formula, symmetry, functional, result
Cu4Au4Al3, I4/mmm, r2SCAN meta-GGA, shortest Cu–Cu bond length 2.55 Å; closest Cu–Al contact distance 2.62 Å; closest Au–Al contact distance 2.66 Å; closest Cu–Au contact distance 2.66 Å
BaFe4B4, P42/n, r2SCAN meta-GGA, shortest B–B bond length 1.78 Å; closest Fe–B contact distance 2.03 Å; closest Ba–B contact distance 2.87 Å
AlFe4W, #216, r2SCAN meta-GGA, shortest Fe–Fe bond length 2.37 Å; closest Fe–Al contact distance 2.78 Å; closest W–Fe contact distance 2.79 Å
K5O2I, #63, r2SCAN+rVV10, closest K–O contact distance 2.53 Å; closest K–I contact distance 3.39 Å
Sn2LiNaSe4, #42, r2SCAN+rVV10, closest Li–Se contact distance 2.54 Å; closest Sn–Se contact distance 2.68 Å; closest Na–Se contact distance 2.80 Å
Al2Zn3Ag2, #12, r2SCAN meta-GGA, shortest Zn–Zn bond length 2.54 Å; closest Zn–Al contact distance 2.64 Å; closest Ag–Zn contact distance 2.73 Å
ScK2Si4O10F, #87, r2SCAN meta-GGA, closest Si–O contact distance 1.58 Å; closest Sc–F contact distance 2.00 Å; closest K–O contact distance 2.80 Å
Cu2BaGe2O7, #62, r2SCAN+U, closest Ge–O contact distance 1.74 Å; closest Cu–O contact distance 1.92 Å; closest Ba–O contact distance 2.69 Å
Mg6La2Ca, #191, r2SCAN meta-GGA, shortest Mg–Mg bond length 3.09 Å; shortest Ca–Ca bond length 3.44 Å; shortest La–La bond length 3.44 Å
FeBPO6H2, #154, r2SCAN+U, closest H–O contact distance 0.97 Å; closest B–O contact distance 1.45 Å; closest P–O contact distance 1.52 Å; closest Fe–O contact distance 2.09 Å
Zr2Na4Si3O12, #167, r2SCAN meta-GGA, closest Si–O contact distance 1.63 Å; closest Zr–O contact distance 2.04 Å; closest Na–O contact distance 2.44 Å
AlSO2Cl3, #2, r2SCAN+rVV10, closest S–O contact distance 1.51 Å; closest Al–O contact distance 1.78 Å; closest S–Cl contact distance 2.09 Å; closest Al–Cl contact distance 2.10 Å
RbCs2Sb2Cl9, #164, r2SCAN+rVV10, closest Sb–Cl contact distance 2.51 Å; closest Cs–Cl contact distance 3.71 Å; closest Rb–Cl contact distance 3.72 Å
RhPSe, #61, r2SCAN meta-GGA, closest Rh–P contact distance 2.31 Å; closest P–Se contact distance 2.32 Å
In7Pt2Ce, #139, r2SCAN meta-GGA, closest Pt–In contact distance 2.73 Å; closest Ce–In contact distance 3.28 Å
In4Mg, #5, r2SCAN meta-GGA, shortest In–In bond length 3.02 Å; closest Mg–In contact distance 3.02 Å